| formula | symmetry | method | result |
|---|---|---|---|
| KCuCl4 | P21/c | r²SCAN+rVV10 shifted to the HSE06 gap | refractive index at 4° from [001] at a wavelength of 589 nm 2.78; refractive index for 589 nm light polarised parallel to the b-axis 3.20; refractive index n for 589 nm light polarised nearly normal to the b–c plane 3.66 |
| Ba2HoPaSb4 | P2/m | r²SCAN+rVV10 shifted to the HSE06 gap | refractive index at 589 nm for light polarized at 3° to a 2.79; refractive index for 589 nm light polarised parallel to the b-axis 3.39; RI at 589 nm (close to the ab-plane normal) 3.25 |
| Rb2Co3Se4 | Fmmm | r²SCAN+rVV10 shifted to the HSE06 gap | RI at 589 nm (along a) 3.17; refractive index for 589 nm light polarised parallel to the b-axis 3.16; n (E ∥ c, λ = 589 nm) 2.69 |
| CuHgPdO4 | Imma | r²SCAN shifted to the HSE06 gap | RI at 589 nm (along a) 3.03; refractive index for 589 nm light polarised parallel to the b-axis 3.23; n (E ∥ c, λ = 589 nm) 3.11 |
| RbHoSe2 | R-3m | r²SCAN+rVV10 shifted to the HSE06 gap | ordinary refractive index at 589 nm 2.43; n (E ∥ c, λ = 589 nm) 2.30 |
| La2ZrN2Se2 | I4/mmm | r²SCAN shifted to the HSE06 gap | ordinary refractive index at 589 nm 3.06; n (E ∥ c, λ = 589 nm) 3.22 |
| Sr6Bi2P | P21/c | r²SCAN+rVV10 shifted to the HSE06 gap | refractive index at 589 nm for light polarized at 3° to a 3.09; refractive index for 589 nm light polarised parallel to the b-axis 3.41; RI at 589 nm (close to the ab-plane normal) 3.45 |
| double perovskite Ca2CrMoO6 | - | r²SCAN+U shifted to the HSE06 gap | refractive index at 41° from [001] at a wavelength of 589 nm 2.08; refractive index at 589 nm for light polarized at 43° to a 2.39; refractive index for 589 nm light polarised at an angle of 42° to the b-axis 2.67 |
| GdTbAg2Se4 | Cmm2 | r²SCAN shifted to the HSE06 gap | RI at 589 nm (along a) 3.11; refractive index for 589 nm light polarised parallel to the b-axis 3.10; n (E ∥ c, λ = 589 nm) 3.06 |
| NpAm6O12 | R-3 | r²SCAN shifted to the HSE06 gap | ordinary refractive index at 589 nm 2.83; n (E ∥ c, λ = 589 nm) 2.66 |
| Cs3Cu2Br5 | Pnma | r²SCAN+rVV10 shifted to the HSE06 gap | RI at 589 nm (along a) 1.78; refractive index for 589 nm light polarised parallel to the b-axis 1.81; n (E ∥ c, λ = 589 nm) 1.81 |
| Sr4Ti3O10 | I4/mmm | r²SCAN shifted to the HSE06 gap | ordinary refractive index at 589 nm 2.21; n (E ∥ c, λ = 589 nm) 2.24 |
| RbScHBP2O9 | P-1 | r²SCAN shifted to the HSE06 gap | refractive index for 589 nm light polarised at an angle of 27° to the b-axis 1.60; refractive index at 34° from [001] at a wavelength of 589 nm 1.61; refractive index at 589 nm for light polarized at 17° to a 1.62 |
| CsLaMgI6 | P312 | r²SCAN+rVV10 shifted to the HSE06 gap | ordinary refractive index at 589 nm 1.95; n (E ∥ c, λ = 589 nm) 1.90 |
| CsSmGeS4 | P212121 | r²SCAN+rVV10 shifted to the HSE06 gap | RI at 589 nm (along a) 2.33; refractive index for 589 nm light polarised parallel to the b-axis 2.28; n (E ∥ c, λ = 589 nm) 2.23 |
| CsBaZnF6 | Imma | r²SCAN shifted to the HSE06 gap | RI at 589 nm (along a) 1.48; refractive index for 589 nm light polarised parallel to the b-axis 1.96; n (E ∥ c, λ = 589 nm) 1.99 |
| Na4NiRhO6 | C2 | r²SCAN+U shifted to the HSE06 gap | refractive index at 589 nm for light polarized at 25° to a 2.27; refractive index for 589 nm light polarised at an angle of 35° to the b-axis 1.87; refractive index at 37° from [001] at a wavelength of 589 nm 2.31 |
| C15H11BrO2S | P-1 | r²SCAN+rVV10 shifted to the HSE06 gap | refractive index for 589 nm light polarised at an angle of 19° to the b-axis 1.63; refractive index at 589 nm for light polarized at 35° to a 1.98; refractive index at 26° from [001] at a wavelength of 589 nm 2.32 |
| BaWS4 | I41/a | r²SCAN+rVV10 shifted to the HSE06 gap | ordinary refractive index at 589 nm 2.81; n (E ∥ c, λ = 589 nm) 2.84 |
| BaNiRuO6 | C2 | r²SCAN+U shifted to the HSE06 gap | refractive index at 16° from [001] at a wavelength of 589 nm 2.73; refractive index at 589 nm for light polarized at 15° to a 3.57; refractive index for 589 nm light polarised parallel to the b-axis 3.76 |
| C2H6O2 | P212121 | r²SCAN+rVV10 shifted to the HSE06 gap | RI at 589 nm (along a) 1.55; refractive index for 589 nm light polarised parallel to the b-axis 1.55; n (E ∥ c, λ = 589 nm) 1.53 |
| C19H21NO3 | P1 | r²SCAN+rVV10 shifted to the HSE06 gap | refractive index for 589 nm light polarised at an angle of 9° to the b-axis 1.69; refractive index at 589 nm for light polarized at 15° to a 1.73; RI at 589 nm (close to the ab-plane normal) 1.84 |
| Sr3ScIrO6 | R-3c | r²SCAN shifted to the HSE06 gap | ordinary refractive index at 589 nm 2.07; n (E ∥ c, λ = 589 nm) 2.27 |
| BaMg2Se3 | Immm | r²SCAN+rVV10 shifted to the HSE06 gap | RI at 589 nm (along a) 2.37; refractive index for 589 nm light polarised parallel to the b-axis 2.44; n (E ∥ c, λ = 589 nm) 2.41 |